Within HSE06 on r²SCAN geometries, an O atom (bonded to 2 In, 1 Ga and 1 Zn at 1.88 to 2.57 Å) in a-InGaZnO (In:Ga:Zn = 5:1:3) (defect-free, quenched sample 5) (remark: such values missed their lab check; a learned potential made the glass) is found to have a ¹⁷O NMR quadrupolar coupling parameter C_Q of 3.93 MHz.
Within RPBE on rescaled rev-vdW-DF2 geometries, H substituting for one Pd atom at a depth of 1.9 Å in Pd(100) (H sits at the side of the vacancy, whose formation is included) (remark: the same calculation in rev-vdW-DF2 missed its lab check on pure metals) is found to have an E_subst(H_Pd) relative to ½ H2(g) and Pd(s) of 0.54 eV and a segregation energy ΔE_seg referenced to a like site 3.9 Å beneath the surface (negative values favour this site) of -0.33 eV.
Within r²SCAN ΔSCF on r²SCAN+rVV10 geometries, a C atom (in C11H19O2; bonded to O and 2 C; one of 2 alike) of reacted 2,2,6,6-tetramethyl-3,5-heptanedione (enol) (split into C11H19O2 (on Zr) and H (on O)) on hydroxylated monoclinic ZrO2(-111), with 4.5 bridging OH per nm² (coverage 0.56 per nm²) (remark: its lab check passed, but had no case like this; other products may be lower; less sure, as electrons probably drifted into a level that the hole pulls down) is found to have an EB(C 1s) (adsorbate-free surface E_vac = 0, calibrated to one experimental line) of 291.49 eV.
Within RPBE at r²SCAN's lattice, the S_C–S_C complex in 4H-carborundum (space group P63mc, #186) (4H polytype, charge 0, Cs symmetry) is found to have a ⟨d(S–Si)⟩ over 3 Si neighbors of the defect S of 2.171 Å.
the transition structure for forming YCl2 and SiCl4 from YCl3 and SiCl3 by gas-phase abstraction (doublet path) was studied in ωB97X-D3(BJ), where its sum of atomic spin populations over the first reactant equals 0.18.
W-doped rutile TiO2 (2 W on Ti sites and 1 Ti vacancy per 16 formula units) (lowest arrangement found, stress-free, space group Fmmm, the ideal rutile cell's axes a ≤ b) was studied in r²SCAN+rVV10 (remark: not checked against measurements), where its a-axis lattice constant equals 4.608 Å, its unit-cell edge length b equals 4.608 Å, its cell length c equals 2.944 Å, its cell volume per formula unit equals 31.26 Å^3 and its greatest deviation of any interaxial angle from 90° equals 0.4 deg.
An In atom (bonded to 6 O; 3.23 Å from the defect) at an O vacancy holding one H (charge +1; as H on metal; the missing O was bonded to 2 In and 1 Ga; nearest metals Ga at 1.9 Å, In at 2.1 Å, In at 2.4 Å, Ga at 3.0 Å and In at 3.1 Å) in amorphous In-Ga mixed oxide with a molar In-to-Ga ratio of 2:1 was studied in r2SCAN (remark: not checked against measurements; a learned potential made the glass; without the cell's charged background, about 0.2 eV higher per unit of positive charge; with the core hole its sign may differ), where its In 1s binding energy shift in the initial-state approximation, relative to the In mean in the pristine film equals 0.03 eV and its defect-induced initial-state shift in the In 1s binding energy of the same atom equals 0.03 eV.
Within PBE0-D3(BJ) on r²SCAN+rVV10 geometries, the reaction La-O + CH3OH → La-OCH3 + H-O of one molecule with one La-O bond in non-crystalline LaAlO3 (at one 2.64 Å bond picked as typical, with the attacked La bonded to 7 O, and the leaving O to 2 Al and 1 La at angles of 92° and 113° to the bond) (remark: not checked against measurements; a learned potential made the glass; other bonds change too; the search is unsure in glasses with a metal) is found to have an energy of the unreacted molecule adjacent to the bond vs. the isolated molecule and guest-free glass of 1.63 eV.
The Zn_i defect in niobium subnitride (space group P-31m, #162) was studied in r2SCAN (remark: not checked against measurements; it pushes an atom of N off its site), where its solution energy of Zn relative to bulk Zn equals 4.56 eV.
the reaction ZrCp2Cl2* → ZrCp2Cl* + Cl* on Al-terminated D023-ZrAl3(110) was studied in harmonic transition-state theory on rev-vdW-DF2 (remark: this method missed its lab check on barriers; the barrier may be too low, as DFT didn't follow the whole path), where its log10 k_fwd (s⁻¹) at 200 °C equals 7.6, its log10 k_fwd (s⁻¹) at 300 °C equals 8.3, its log10 k_fwd (s⁻¹) at 400 °C equals 8.9, its log10 of the reverse rate constant in s⁻¹ at 300 °C, per site at unit coverages equals 3.7 and its reactive sticking coefficient at 300 °C (log10) equals -0.9.
Within PBEsol, interstitial C in zinc-blende InP (space group F-43m) (charge +2) (remark: from a small supercell, whose images affect the defect strongly) is found to have a smallest eigenvalue of the on-site force-constant matrix of C of 1.5 eV/Å², an on-site force constant of C along the intermediate principal axis of 1.5 eV/Å² and an on-site spring constant k_max of carbon in the direction of greatest stiffness of 48.0 eV/Å².
The etch step F(g) → F (on its neighbour Si), with the surface's Si-Si parted (the first reaction of F• near the Si-Si dimer bond of (*O)(*Si)(*SiF)SiF; O inserted in one of its back bonds) on Si(100)-(2×1):F with one F on each dimer atom (1.18 nm² cell) was studied in RPBE//r²SCAN+rVV10 (remark: not checked against measurements; its electronic state is in doubt), where its reaction energy from the separated reactants to the product equals -3.34 eV.
Within PBEsol (partly with r²SCAN force constants) + T-matrix and Boltzmann transport, Sb on Zn's site in ZnInGaO4 (space group R3m) (ordered model, charge +2, 1 unpaired electron, no free-carrier scattering, 1e20 defects/cm³) (remark: the same calculation in r2SCAN missed its lab check on dopants that give free carriers; the defect's scattering is probably a little low; leaves out scattering by the defect's spin or reorientation; the real, disordered material conducts heat much less well) is found to have a mean phonon-defect scattering rate τ⁻¹ at 0.5 THz from the force-constant perturbation VK alone of 0.091 ns⁻¹, a mean phonon-defect scattering rate τ⁻¹ at 1 THz from the force-constant perturbation VK alone of 1.8 ns⁻¹, a mean phonon-defect scattering rate τ⁻¹ at 1.5 THz from the force-constant perturbation VK alone of 15 ns⁻¹, a mean phonon-defect scattering rate τ⁻¹ at 2 THz from the force-constant perturbation VK alone of 64 ns⁻¹, a mean phonon-defect scattering rate τ⁻¹ at 3 THz from the force-constant perturbation VK alone of 77 ns⁻¹ and a mean phonon-defect scattering rate τ⁻¹ at 4 THz from the force-constant perturbation VK alone of 57 ns⁻¹.
Within transition-state theory with Eckart tunneling on PBE0-D3(BJ)//ωB97X-D3(BJ), the gas-phase oxidative addition of Si2H6 to Rh(Me-amd)(CO)2, giving Rh(Me-amd)(SiH3)2(CO)2 (Me-amd: N,N'-dimethylacetamidinate) (remark: the same calculation in ωB97M-V missed its lab check on rates; may be far slower at low pressure) is found to have a log10 rate constant (cm3 molecule-1 s-1, 100 °C, high-P limit) of -20.7, a log10 rate constant (cm3 molecule-1 s-1, 200 °C, high-P limit) of -19.5, a log10 rate constant (cm3 molecule-1 s-1, 300 °C, high-P limit) of -18.7 and a log10 rate constant (cm3 molecule-1 s-1, 400 °C, high-P limit) of -18.1.
NH3* + Cl* → NH2* + HCl* on Mo(321) (7.2 Cl/nm² precoverage) (1.11 nm² cell) was studied in RPBE//rev-vdW-DF2 (remark: not checked against measurements), where its ΔrE for separately adsorbed species equals 1.12 eV.
Within HISS, a vacant oxygen site near the boundary between amorphous SiO2 and the (-201) face of β-phase Ga2O3 (1.7 Å into the β-Ga2O3 from interface 1, at a site bonded to 3 Ga) (remark: one site in one model; shallow levels aren't counted; a nearby site is lower; a lower state of another sort isn't counted) is found to have a preferred charge state for Fermi level at VBM (β-Ga2O3) of 2 e and a favoured charge state q at EF = E_CBM of β-Ga2O3 of 0.00 e.